Calculated properties

With r2SCAN + harmonic transition-state theory, we obtain for C$_{\mathrm{i}}$ migration in Ti$_2$N (P4$_2$/mnm, tetragonal) (at rest C takes a site of N and pushes that atom out, in the slowest direction, within the (001) plane) (remark: not checked against measurements; the lowest interstitial has a host atom off its site, which may take a high barrier to reach; in the undisturbed crystal it would dissolve less, bind to vacancies much more strongly and perhaps move faster; reaching this path from the most stable site may cost more) a log₁₀[D(100 °C)/(m² s⁻¹)] of -46.3, a log₁₀[D(400 °C)/(m² s⁻¹)] of -29.1, a log₁₀[D(800 °C)/(m² s⁻¹)] of -21.1, a diffusion activation energy Q (from the slope of the Arrhenius plot at 400 °C) of 2.85 eV and a log10 of the diffusion pre-exponential factor D$_0$ (m²/s) at 400 °C of -7.7.
Calculations on N$_{\mathrm{i}}$ migration in IrSi (Pnma, orthorhombic) (along [010], the fastest diffusion direction) with r2SCAN+rVV10 + harmonic transition-state theory on rescaled r2SCAN geometries and vibrations (remark: not checked against measurements; reaching this path from the most stable site may cost more) yield a log₁₀[D(100 °C)/(m² s⁻¹)] of -22.7, a log₁₀[D(400 °C)/(m² s⁻¹)] of -15.4, a log₁₀[D(800 °C)/(m² s⁻¹)] of -12.0, a diffusion activation energy Q (from the slope of the Arrhenius plot at 400 °C) of 1.22 eV and a log10 of the diffusion pre-exponential factor D$_0$ (m²/s) at 400 °C of -6.3.
Calculations on O migration by the interstitial mechanism in Ni2Si (Pnma) (in the fastest direction, along [010]) with RPBE + harmonic transition-state theory on rescaled r2SCAN geometries and vibrations (remark: not checked against measurements) yield a log₁₀[D(100 °C)/(m² s⁻¹)] of -17.8, a log₁₀[D(400 °C)/(m² s⁻¹)] of -12.9, a log₁₀[D(800 °C)/(m² s⁻¹)] of -10.7, a diffusion activation energy Q (from the slope of the Arrhenius plot at 400 °C) of 0.81 eV and a log10 of the diffusion pre-exponential factor D$_0$ (m²/s) at 400 °C of -6.9.
With RPBE + harmonic transition-state theory on rescaled r2SCAN geometries and vibrations, we obtain for H migration by the interstitial mechanism in W2C (P-31m) (no tunneling, in the slowest direction, along [001]) (remark: not checked against measurements; most of the impurity would be trapped at vacancies, so a measured diffusivity would be lower; reaching this path from the most stable site may cost more) a log₁₀[D(100 °C)/(m² s⁻¹)] of -19.8, a log₁₀[D(400 °C)/(m² s⁻¹)] of -13.9, a log₁₀[D(800 °C)/(m² s⁻¹)] of -11.2, a diffusion activation energy Q (from the slope of the Arrhenius plot at 400 °C) of 0.96 eV and a log10 of the diffusion pre-exponential factor D$_0$ (m²/s) at 400 °C of -6.6.
With PBEsol + harmonic transition-state theory on rescaled r2SCAN geometries and vibrations, we obtain for Cl$_{\mathrm{i}}$ migration in RhAl (Pm$\bar{3}$m, cubic) (remark: not checked against measurements; the small cell strains the interstitial, raising its energy; the small cell strains the saddle, raising its energy; most of the impurity would be trapped at vacancies, so a measured diffusivity would be lower) a log₁₀[D(100 °C)/(m² s⁻¹)] of -11.9, a log₁₀[D(400 °C)/(m² s⁻¹)] of -9.7, a log₁₀[D(800 °C)/(m² s⁻¹)] of -8.7, a diffusion activation energy Q (from the slope of the Arrhenius plot at 400 °C) of 0.37 eV and a log10 of the diffusion pre-exponential factor D$_0$ (m²/s) at 400 °C of -6.9.
With PBEsol + harmonic transition-state theory on rescaled r2SCAN geometries and vibrations, we obtain for a single O atom inserted into amorphous Al$_{60}$Ti$_{40}$ (mean across supercells, quantum tunneling not included) (remark: not checked against measurements; for H in metallic glasses such barriers are mostly above the measured ones; a learned potential made the glass; may be off by several orders of magnitude) a common logarithm of the diffusion coefficient D (m² s⁻¹) at 25 °C of -37.2, a common logarithm of the diffusion coefficient D (m² s⁻¹) at 100 °C of -31.1 and a common logarithm of the diffusion coefficient D (m² s⁻¹) at 400 °C of -20.2.
With r2SCAN + harmonic transition-state theory, we obtain for O$_{\mathrm{i}}$ migration in Hf (P6$_3$/mmc, hexagonal) (along the fastest diffusion direction, nearly isotropic) (remark: this method missed its lab check on diffusivities) a log₁₀[D(100 °C)/(m² s⁻¹)] of -36.3, a log₁₀[D(400 °C)/(m² s⁻¹)] of -22.9, a log₁₀[D(800 °C)/(m² s⁻¹)] of -16.6, a diffusion activation energy Q (from the slope of the Arrhenius plot at 400 °C) of 2.23 eV and a log10 of the diffusion pre-exponential factor D$_0$ (m²/s) at 400 °C of -6.2.
Calculations on O migration by the interstitial mechanism in Ru (P63/mmc) (in the slowest direction, within the (001) plane) with PBEsol + harmonic transition-state theory on rescaled r2SCAN geometries and vibrations (remark: the same calculation in r2SCAN missed its lab check on diffusivities; reaching this path from the most stable site may cost more) yield a log₁₀[D(100 °C)/(m² s⁻¹)] of -24.9, a log₁₀[D(400 °C)/(m² s⁻¹)] of -16.6, a log₁₀[D(800 °C)/(m² s⁻¹)] of -12.7, a diffusion activation energy Q (from the slope of the Arrhenius plot at 400 °C) of 1.39 eV and a log10 of the diffusion pre-exponential factor D$_0$ (m²/s) at 400 °C of -6.2.
Calculations on H$_{\mathrm{i}}$ migration in MoP (P$\bar{6}$m2, hexagonal) (over-barrier hopping only, along [001], where diffusion is fastest) with r2SCAN + harmonic transition-state theory (remark: not checked against measurements) yield a log₁₀[D(100 °C)/(m² s⁻¹)] of -24.5, a log₁₀[D(400 °C)/(m² s⁻¹)] of -16.2, a log₁₀[D(800 °C)/(m² s⁻¹)] of -12.3, a diffusion activation energy Q (from the slope of the Arrhenius plot at 400 °C) of 1.40 eV and a log10 of the diffusion pre-exponential factor D$_0$ (m²/s) at 400 °C of -5.7.
Calculations on O migration by the interstitial mechanism in CuAl2 (I4/mcm) (in the slowest direction, within the (001) plane) with r2SCAN+rVV10 + harmonic transition-state theory on rescaled r2SCAN geometries and vibrations (remark: not checked against measurements) yield a log₁₀[D(100 °C)/(m² s⁻¹)] of -33.8, a log₁₀[D(400 °C)/(m² s⁻¹)] of -21.2, a log₁₀[D(800 °C)/(m² s⁻¹)] of -15.3, a diffusion activation energy Q (from the slope of the Arrhenius plot at 400 °C) of 2.09 eV and a log10 of the diffusion pre-exponential factor D$_0$ (m²/s) at 400 °C of -5.5.
Calculations on H migration by the interstitial mechanism in HfC (Fm-3m) (no tunneling) with PBEsol + harmonic transition-state theory on rescaled r2SCAN geometries and vibrations (remark: not checked against measurements; most of the impurity would be trapped at vacancies, so a measured diffusivity would be lower) yield a log₁₀[D(100 °C)/(m² s⁻¹)] of -12.2, a log₁₀[D(400 °C)/(m² s⁻¹)] of -9.9, a log₁₀[D(800 °C)/(m² s⁻¹)] of -8.7, a diffusion activation energy Q (from the slope of the Arrhenius plot at 400 °C) of 0.40 eV and a log10 of the diffusion pre-exponential factor D$_0$ (m²/s) at 400 °C of -6.9.
With r2SCAN + harmonic transition-state theory, we obtain for H$_{\mathrm{i}}$ migration in IrAl (Pm$\bar{3}$m, cubic) (without tunneling correction) (remark: not checked against measurements; the real crystal is probably full of vacancies, unlike this ideal one; most of the impurity would be trapped at vacancies, so a measured diffusivity would be lower) a log₁₀[D(100 °C)/(m² s⁻¹)] of -14.9, a log₁₀[D(400 °C)/(m² s⁻¹)] of -11.0, a log₁₀[D(800 °C)/(m² s⁻¹)] of -9.2, a diffusion activation energy Q (from the slope of the Arrhenius plot at 400 °C) of 0.65 eV and a log10 of the diffusion pre-exponential factor D$_0$ (m²/s) at 400 °C of -6.2.
Calculations on O migration by the interstitial mechanism in Nb (Im-3m) with RPBE + harmonic transition-state theory on rescaled r2SCAN geometries and vibrations (remark: the same calculation in r2SCAN missed its lab check on diffusivities) yield a log₁₀[D(100 °C)/(m² s⁻¹)] of -19.7, a log₁₀[D(400 °C)/(m² s⁻¹)] of -14.0, a log₁₀[D(800 °C)/(m² s⁻¹)] of -11.3, a diffusion activation energy Q (from the slope of the Arrhenius plot at 400 °C) of 0.96 eV and a log10 of the diffusion pre-exponential factor D$_0$ (m²/s) at 400 °C of -6.8.
With r2SCAN + harmonic transition-state theory, we obtain for N migration by the interstitial mechanism in NiSi (Pnma) (in the fastest direction, along [100]) (remark: not checked against measurements; one hop wasn't confirmed by a DFT saddle, so a barrier may be higher; reaching this path from the most stable site may cost more) a log₁₀[D(100 °C)/(m² s⁻¹)] of -18.5, a log₁₀[D(400 °C)/(m² s⁻¹)] of -13.2, a log₁₀[D(800 °C)/(m² s⁻¹)] of -10.8, a diffusion activation energy Q (from the slope of the Arrhenius plot at 400 °C) of 0.87 eV and a log10 of the diffusion pre-exponential factor D$_0$ (m²/s) at 400 °C of -6.8.
Calculations on an extra O atom in amorphous Ta50C25N25 (mean over cells, no tunneling) with PBEsol + harmonic transition-state theory on rescaled r2SCAN geometries and vibrations (remark: not checked against measurements; a saddle's energy may be too low, if the glass itself settled; a most stable site has a host atom moved to another place, and a lower one may have been missed; mostly host atoms move at a saddle, so the prefactor is poor; for H in metallic glasses such barriers are mostly above the measured ones; a learned potential made the glass; may be off by several orders of magnitude) yield a common logarithm of the diffusion coefficient D (m² s⁻¹) at 25 °C of -49.7, a common logarithm of the diffusion coefficient D (m² s⁻¹) at 100 °C of -41.1 and a common logarithm of the diffusion coefficient D (m² s⁻¹) at 400 °C of -25.7.
Calculations on C$_{\mathrm{i}}$ migration in Al$_3$Sc (Pm$\bar{3}$m, cubic) with PBEsol + harmonic transition-state theory on rescaled r2SCAN geometries and vibrations (remark: not checked against measurements) yield a log₁₀[D(100 °C)/(m² s⁻¹)] of -31.1, a log₁₀[D(400 °C)/(m² s⁻¹)] of -19.6, a log₁₀[D(800 °C)/(m² s⁻¹)] of -14.4, a diffusion activation energy Q (from the slope of the Arrhenius plot at 400 °C) of 1.89 eV and a log10 of the diffusion pre-exponential factor D$_0$ (m²/s) at 400 °C of -5.5.
With r2SCAN+rVV10 + harmonic transition-state theory on rescaled r2SCAN geometries and vibrations, we obtain for H$_{\mathrm{i}}$ migration in TiB$_2$ (P6/mmm, hexagonal) (along [001], the slowest diffusion direction, tunneling neglected) (remark: not checked against measurements) a log₁₀[D(100 °C)/(m² s⁻¹)] of -27.5, a log₁₀[D(400 °C)/(m² s⁻¹)] of -17.8, a log₁₀[D(800 °C)/(m² s⁻¹)] of -13.4, a diffusion activation energy Q (from the slope of the Arrhenius plot at 400 °C) of 1.61 eV and a log10 of the diffusion pre-exponential factor D$_0$ (m²/s) at 400 °C of -5.8.
Calculations on a single H atom inserted into amorphous Cu$_{50}$Zr$_{50}$ (mean across supercells, quantum tunneling not included) with r2SCAN + harmonic transition-state theory (remark: this method missed its lab check on diffusion barriers; for H in metallic glasses such barriers are mostly above the measured ones; a learned potential made the glass; may be off by several orders of magnitude) yield a common logarithm of the diffusion coefficient D (m² s⁻¹) at 25 °C of -16.4, a common logarithm of the diffusion coefficient D (m² s⁻¹) at 100 °C of -14.4 and a common logarithm of the diffusion coefficient D (m² s⁻¹) at 400 °C of -10.8.
Calculations on a single O atom inserted into amorphous TaC (mean across supercells, quantum tunneling not included) with PBEsol + harmonic transition-state theory on rescaled r2SCAN geometries and vibrations (remark: not checked against measurements; the glass itself settled at a site, which makes this unsure; a most stable site has a host atom moved to another place, and a lower one may have been missed; for H in metallic glasses such barriers are mostly above the measured ones; a learned potential made the glass; may be off by several orders of magnitude) yield a common logarithm of the diffusion coefficient D (m² s⁻¹) at 25 °C of -63.5, a common logarithm of the diffusion coefficient D (m² s⁻¹) at 100 °C of -52.1 and a common logarithm of the diffusion coefficient D (m² s⁻¹) at 400 °C of -31.8.
With r2SCAN + harmonic transition-state theory, we obtain for a single N atom inserted into amorphous Ta$_4$N$_5$ (mean across supercells, quantum tunneling not included) (remark: not checked against measurements; the glass itself settled at a site, which makes this unsure; a most stable site has a host atom moved to another place, and a lower one may have been missed; an unconverged hop may be higher; exchange with the host's own atoms wasn't searched, and may be easier; for H in metallic glasses such barriers are mostly above the measured ones; a learned potential made the glass; may be off by several orders of magnitude) a common logarithm of the diffusion coefficient D (m² s⁻¹) at 25 °C of -70.9, a common logarithm of the diffusion coefficient D (m² s⁻¹) at 100 °C of -58.0 and a common logarithm of the diffusion coefficient D (m² s⁻¹) at 400 °C of -35.0.
Calculations on O$_{\mathrm{i}}$ migration in TiSi$_2$ (Cmcm, orthorhombic) (along [001], the fastest diffusion direction) with RPBE + harmonic transition-state theory on rescaled r2SCAN geometries and vibrations (remark: not checked against measurements; most of the impurity would be trapped at vacancies, so a measured diffusivity would be lower; reaching this path from the most stable site may cost more) yield a log₁₀[D(100 °C)/(m² s⁻¹)] of -14.3, a log₁₀[D(400 °C)/(m² s⁻¹)] of -10.7, a log₁₀[D(800 °C)/(m² s⁻¹)] of -9.1, a diffusion activation energy Q (from the slope of the Arrhenius plot at 400 °C) of 0.59 eV and a log10 of the diffusion pre-exponential factor D$_0$ (m²/s) at 400 °C of -6.3.
Calculations on H$_{\mathrm{i}}$ migration in TiAl (P4/mmm, tetragonal) (along [001], the slowest diffusion direction, tunneling neglected) with RPBE + harmonic transition-state theory on rescaled r2SCAN geometries and vibrations (remark: not checked against measurements; run without spin, though r2SCAN would give the crystal moments) yield a log₁₀[D(100 °C)/(m² s⁻¹)] of -16.1, a log₁₀[D(400 °C)/(m² s⁻¹)] of -11.3, a log₁₀[D(800 °C)/(m² s⁻¹)] of -9.2, a diffusion activation energy Q (from the slope of the Arrhenius plot at 400 °C) of 0.78 eV and a log10 of the diffusion pre-exponential factor D$_0$ (m²/s) at 400 °C of -5.5.
Calculations on O$_{\mathrm{i}}$ migration in Rh (Fm$\bar{3}$m, cubic) with RPBE + harmonic transition-state theory on rescaled r2SCAN geometries and vibrations (remark: the same calculation in r2SCAN missed its lab check on diffusivities) yield a log₁₀[D(100 °C)/(m² s⁻¹)] of -24.6, a log₁₀[D(400 °C)/(m² s⁻¹)] of -16.4, a log₁₀[D(800 °C)/(m² s⁻¹)] of -12.6, a diffusion activation energy Q (from the slope of the Arrhenius plot at 400 °C) of 1.36 eV and a log10 of the diffusion pre-exponential factor D$_0$ (m²/s) at 400 °C of -6.2.
Calculations on H$_{\mathrm{i}}$ migration in NbN (P$\bar{6}$m2, hexagonal) (slowest diffusion direction, in the (001) plane, tunneling neglected) with PBEsol + harmonic transition-state theory on rescaled r2SCAN geometries and vibrations (remark: not checked against measurements) yield a log₁₀[D(100 °C)/(m² s⁻¹)] of -35.4, a log₁₀[D(400 °C)/(m² s⁻¹)] of -22.1, a log₁₀[D(800 °C)/(m² s⁻¹)] of -15.9, a diffusion activation energy Q (from the slope of the Arrhenius plot at 400 °C) of 2.22 eV and a log10 of the diffusion pre-exponential factor D$_0$ (m²/s) at 400 °C of -5.5.
With r2SCAN+rVV10 + harmonic transition-state theory on rescaled r2SCAN geometries and vibrations, we obtain for He$_{\mathrm{i}}$ migration in Ir (Fm$\bar{3}$m, cubic) (remark: not checked against measurements; most of the impurity would be trapped at vacancies, so a measured diffusivity would be lower) a log₁₀[D(100 °C)/(m² s⁻¹)] of -9.6, a log₁₀[D(400 °C)/(m² s⁻¹)] of -8.6, a log₁₀[D(800 °C)/(m² s⁻¹)] of -8.2, a diffusion activation energy Q (from the slope of the Arrhenius plot at 400 °C) of 0.14 eV and a log10 of the diffusion pre-exponential factor D$_0$ (m²/s) at 400 °C of -7.5.
With PBEsol + harmonic transition-state theory on rescaled r2SCAN geometries and vibrations, we obtain for H migration by the interstitial mechanism in Ni2Al3 (P-3m1) (no tunneling, in the slowest direction, nearly isotropic) (remark: not checked against measurements) a log₁₀[D(100 °C)/(m² s⁻¹)] of -14.5, a log₁₀[D(400 °C)/(m² s⁻¹)] of -10.7, a log₁₀[D(800 °C)/(m² s⁻¹)] of -9.0, a diffusion activation energy Q (from the slope of the Arrhenius plot at 400 °C) of 0.61 eV and a log10 of the diffusion pre-exponential factor D$_0$ (m²/s) at 400 °C of -6.1.
Calculations on F$_{\mathrm{i}}$ migration in Mo$_3$Si (Pm$\bar{3}$n, cubic) with r2SCAN+rVV10 + harmonic transition-state theory on rescaled r2SCAN geometries and vibrations (remark: not checked against measurements; most of the impurity would be trapped at vacancies, so a measured diffusivity would be lower) yield a log₁₀[D(100 °C)/(m² s⁻¹)] of -12.0, a log₁₀[D(400 °C)/(m² s⁻¹)] of -9.7, a log₁₀[D(800 °C)/(m² s⁻¹)] of -8.7, a diffusion activation energy Q (from the slope of the Arrhenius plot at 400 °C) of 0.37 eV and a log10 of the diffusion pre-exponential factor D$_0$ (m²/s) at 400 °C of -7.0.
Calculations on a single F atom inserted into amorphous TiN (mean across supercells, quantum tunneling not included) with r2SCAN + harmonic transition-state theory (remark: not checked against measurements; a cell of the glass isn't fully settled; a most stable site has a host atom moved to another place, and a lower one may have been missed; for H in metallic glasses such barriers are mostly above the measured ones; a learned potential made the glass; may be off by several orders of magnitude) yield a common logarithm of the diffusion coefficient D (m² s⁻¹) at 25 °C of -56.3, a common logarithm of the diffusion coefficient D (m² s⁻¹) at 100 °C of -46.3 and a common logarithm of the diffusion coefficient D (m² s⁻¹) at 400 °C of -28.8.
With PBEsol + harmonic transition-state theory on rescaled r2SCAN geometries and vibrations, we obtain for a single Cl atom inserted into amorphous WN (mean across supercells, quantum tunneling not included) (remark: not checked against measurements; a most stable site has a host atom moved to another place, and a lower one may have been missed; the glass itself settled at a site, which makes this unsure; leaves out a cell with no converged saddle; for H in metallic glasses such barriers are mostly above the measured ones; a learned potential made the glass; may be off by several orders of magnitude) a common logarithm of the diffusion coefficient D (m² s⁻¹) at 25 °C of -85.9, a common logarithm of the diffusion coefficient D (m² s⁻¹) at 100 °C of -70.0 and a common logarithm of the diffusion coefficient D (m² s⁻¹) at 400 °C of -41.8.
With PBEsol + harmonic transition-state theory on rescaled r2SCAN geometries and vibrations, we obtain for H migration by the interstitial mechanism in Ni3Al (Pm-3m) (no tunneling) (remark: not checked against measurements; run without spin, though r2SCAN would give the crystal moments) a log₁₀[D(100 °C)/(m² s⁻¹)] of -22.2, a log₁₀[D(400 °C)/(m² s⁻¹)] of -14.6, a log₁₀[D(800 °C)/(m² s⁻¹)] of -11.1, a diffusion activation energy Q (from the slope of the Arrhenius plot at 400 °C) of 1.25 eV and a log10 of the diffusion pre-exponential factor D$_0$ (m²/s) at 400 °C of -5.2.
Calculations on O$_{\mathrm{i}}$ migration in Pt (Fm$\bar{3}$m, cubic) with RPBE + harmonic transition-state theory on rescaled r2SCAN geometries and vibrations (remark: the same calculation in r2SCAN missed its lab check on diffusivities; run without spin, though r2SCAN would give the crystal moments; most of the impurity would be trapped at vacancies, so a measured diffusivity would be lower) yield a log₁₀[D(100 °C)/(m² s⁻¹)] of -25.4, a log₁₀[D(400 °C)/(m² s⁻¹)] of -16.7, a log₁₀[D(800 °C)/(m² s⁻¹)] of -12.7, a diffusion activation energy Q (from the slope of the Arrhenius plot at 400 °C) of 1.45 eV and a log10 of the diffusion pre-exponential factor D$_0$ (m²/s) at 400 °C of -5.9.
With RPBE + harmonic transition-state theory on rescaled r2SCAN geometries and vibrations, we obtain for F$_{\mathrm{i}}$ migration in Ag (Fm$\bar{3}$m, cubic) (remark: not checked against measurements; most of the impurity would be trapped at vacancies, so a measured diffusivity would be lower) a log₁₀[D(100 °C)/(m² s⁻¹)] of -9.3, a log₁₀[D(400 °C)/(m² s⁻¹)] of -8.0, a log₁₀[D(800 °C)/(m² s⁻¹)] of -7.4, a diffusion activation energy Q (from the slope of the Arrhenius plot at 400 °C) of 0.21 eV and a log10 of the diffusion pre-exponential factor D$_0$ (m²/s) at 400 °C of -6.4.